When ditantalum silicide (Ta2Si) [I4/mcm, tetragonal] (+3% biaxial strain in the (110) plane) is calculated with DFT (PBEsol), the volume is 16.4 Å³/atom.

We ran DFT (PBEsol) on B2AlP2Sb [I-4m2, tetragonal] and found that its energy of formation is -0.01 eV/atom.

We ran HSE06@PBE on β-AgI [P63mc] and found that its calculated smallest direct gap is 2.451 eV. In experiments on AgI (P63mc), the band gap is 2.8 eV (wurtzite, 300 K).

We ran DFT (PBEsol) on SiC [P3m1] (+0.75% biaxial strain in the (0001) plane) and found that its shear modulus (Hill average) is 165.1 GPa, its Young's modulus (Hill average) is 386.8 GPa, its elastic constant C11 is 459.4 GPa, its elastic constant C12 is 76.29 GPa and its elastic constant C13 is 50.76 GPa. Experiment gives unstrained SiC (phase not stated) a shear modulus of 169 GPa (296 K, listed among synthetic fibers) and a Young's modulus of 440 GPa (298 K).

We ran DFT (PBEsol) on zinc-blende AlP [F-43m] (+2.4% uniaxial strain along [001]) and found that its bulk modulus is 84 GPa. Experiment gives unstrained AlP (F-43m) a bulk modulus of 95 GPa.

We ran DFT (r2SCAN) on löllingite (iron diarsenide) (+3% uniaxial strain along [100], other dimensions held) and found that its mean electron mass is 1.24 m_e.

We ran DFT (PBEsol) on WSiC2 [R3m, rhombohedral] (remark: without LO-TO splitting) and found that its top optical phonon is 780 cm-1.

When copper(II) sulphide (CuS) [P63/mmc, hexagonal] is calculated with DFT (r2SCAN), the density of states within about 0.2 eV of the Fermi level is 0.692 states/eV per atom, the mean Fermi velocity is 4.689 10⁵ m/s, the Drude plasma energy (mean over directions) is 5.740 eV, the Drude plasma energy (in the basal plane) is 4.788 eV, the Drude plasma energy (along c) is 7.281 eV and the resistivity times mean free path, ρλ (mean over directions) is 7.889 10⁻¹⁶ Ω m².

When wurtzite CdS [P63mc] (at 1 GPa) is calculated with DFT (PBEsol), the lowest optical phonon at the zone centre (negative if imaginary) is 39.32 cm⁻¹, the mean lattice thermal conductivity at 300 K is 12.46 W/(m K), the lattice thermal conductivity across the c axis at 300 K is 12.32 W/(m K), the lattice thermal conductivity along the c axis at 300 K is 12.75 W/(m K) and the mean lattice thermal conductivity at 300 K with a single isotope of each element is 13.07 W/(m K). Measurements on CdS (greenockite, P63mc) at ambient pressure find a thermal conductivity of 14 W/(m K) (in the basal plane) and a thermal conductivity of 16 W/(m K) (along c). Measurements on CdS (wurtzite, P63mc) at ambient pressure find a thermal conductivity of 0.16 W/(cm K) (298 K).

When HfNbC2 [P4/mmm, tetragonal] is calculated with PET-MAD-S 1.6 (machine-learned potential), the energy of formation is -0.91 eV/atom.

When PbGe3O8 [Immm, orthorhombic] is calculated with DFT (PBEsol), the longitudinal speed of sound in a polycrystal is 6.447 km/s, the transverse speed of sound in a polycrystal is 3.361 km/s and the elastic Debye temperature is 509.9 K.

When AlBNP [R3m, rhombohedral] is calculated with PET-OMAD-S (machine-learned potential), the bulk modulus is 166 GPa.

When BeZnS2 [P-4m2, tetragonal] (-2.4% uniaxial strain along [001]) is calculated with hybrid DFT (HSE06), the calculated band gap is 4.07 eV.

When epsilon-tantalum(III) nitride [P-62m, hexagonal] is calculated with DFT (PBEsol), the Drude plasma energy (mean over directions) is 3.254 eV, the Drude plasma energy (in the basal plane) is 3.248 eV, the Drude plasma energy (along c) is 3.265 eV, the resistivity times mean free path, ρλ (mean over directions) is 34.52 10⁻¹⁶ Ω m², the resistivity times mean free path, ρλ (in the basal plane) is 33.56 10⁻¹⁶ Ω m² and the resistivity times mean free path, ρλ (along c) is 36.64 10⁻¹⁶ Ω m².

We ran DFT (PBEsol) on fcc platinum (-2.4% uniaxial strain along [110]) and found that its electron-phonon coupling constant λ is 0.547 and its electrons' mean free path at 300 K is 6.092 nm. Experimentally, unstrained Pt (Fm-3m) has an electron–phonon coupling constant of 0.6 (empirical, from tunnelling, Tc and specific heat).

When TiRu2Cu [P4/mmm, tetragonal] is calculated with DFT (PBEsol), the resistivity times mean free path, ρλ (mean over directions) is 7.087 10⁻¹⁶ Ω m², the resistivity times mean free path, ρλ (in the basal plane) is 6.965 10⁻¹⁶ Ω m², the resistivity times mean free path, ρλ (along c) is 7.342 10⁻¹⁶ Ω m², the Poisson's ratio (Hill average) is 0.345, the longitudinal speed of sound in a polycrystal is 5.946 km/s and the transverse speed of sound in a polycrystal is 2.894 km/s.